First-principles data

tetragonal Fe₇Ga (I4/mmm), under biaxial strain of +3% in the (110) plane, other dimensions fixed / AM05 / calculated band gap 0.00 eV
triclinic C₂BrNO (P1̄) / rVV10 / calculated band gap 2.59 eV
tetragonal InSi₅ (P4/mmm), with the lattice vectors of InAl₅ / GGA-PBEsol / calculated band gap 0.00 eV
MoIn4 (Im-3m) / HSE / calculated band gap 0.00 eV
tetragonal CaSc₂Se₄ (I422), with the lattice vectors of CaAl₂Se₄ / optB88-vdW / calculated band gap 0.99 eV
monoclinic Y₂SiTe (C2/m) / LDA (VWN) / calculated band gap 0.00 eV
CuPt-ordered Ga₀.₅Al₀.₅As / r²SCAN / calculated band gap 1.33 eV
Ga7NAs6 (R3m), on the lattice of In7NAs6 / SOGGA / calculated band gap 0.00 eV
monoclinic ZnGePAs (Cc) / LDA / calculated band gap 0.76 eV
In2PSb (R3m), at 6 GPa / WC / calculated band gap 0.00 eV
Ge3Si2 (R-3m), +4.5% biaxial strain in the (0001) plane, other dimensions held / HSE / calculated band gap 0.44 eV [measured: Si0.4Ge0.6 (alloy, amorphous): optical gap = 1.41 eV (film, hydrogenated alloy)]
Mg2SiO4 (P-3m1), +1.5% biaxial strain in the (0001) plane, other dimensions held / HSE / calculated band gap 6.47 eV [measured: unstrained Mg2SiO4 (forsterite, olivine, Pnma): band gap = 8.8 eV (approximate)]
orthorhombic ordered Sn₀.₂₅Si₀.₇₅ (Cmcm) / HSE / calculated band gap 0.82 eV
orthorhombic ScSn₂TaO₆ (Amm2) / HSE / calculated band gap 3.23 eV
tetragonal Au₂AgCuIn₂ (P4̄m2) / r²SCAN / calculated band gap 0.00 eV
orthorhombic NbAuZn₂ (Cmmm) / r2SCAN+SOC / calculated band gap 0.00 eV
cubic VW₃ (Fm3̄m) / HSEsol+SOC / calculated band gap 0.00 eV
tetragonal ordered LuW₀.₅Mo₀.₅ (P4mm), with the lattice vectors of Sc₂WMo / r2SCAN-L / calculated band gap 0.00 eV
MoRh3Ga2 (P4/mmm) / mBEEF / calculated band gap 0.00 eV
tetragonal BaSr₃Sb₂O (I4mm) / r2SCAN0+SOC / calculated band gap 2.05 eV
orthorhombic Ba₄AsBr₂Cl₃ (Imm2) / GGA-PBEsol / calculated band gap 1.48 eV
trigonal Rb₂AlF₆ (P3̄m1), with the lattice vectors of K₂AlF₆ / HSE / calculated band gap 0.00 eV
hexagonal Ni₃InSn₂ (P6/mmm) / HSE / calculated band gap 0.00 eV
cubic Ba₂AsTaO₆ (Fm3̄m) / GGA-PBEsol / calculated band gap 2.23 eV
monoclinic ordered Mg₀.₂₅Zn₀.₂₅Cd₀.₅S₀.₅Se₀.₅ (Pm) / HSE / calculated band gap 2.11 eV
hexagonal LaAlSi (P6̄m2) / AM05+SOC / calculated band gap 0.00 eV
monoclinic ordered LuTa₀.₅Nb₀.₅Se₄ (C2) / HSE / calculated band gap 0.36 eV
monoclinic Na₂TiO₃ (C2/c) / AM05+U / calculated band gap 4.03 eV
omega-phase Ti, under uniaxial strain of -1.5% in the [0001] direction / HSE / calculated band gap 0.00 eV [measured: unstrained Ti (hexagonal): band gap = 0 eV (a metal, no gap)]
HfNiCu (I4mm) / HSE / calculated band gap 0.00 eV
rhombohedral AlRhF₆ (R3̄), under uniaxial strain of -1.5% in the [11̄00] direction / MGGAC / calculated band gap 3.15 eV
tetragonal ordered CdS₀.₂₅Se₀.₅Te₀.₂₅ (P4̄m2) / HSE / calculated band gap 1.34 eV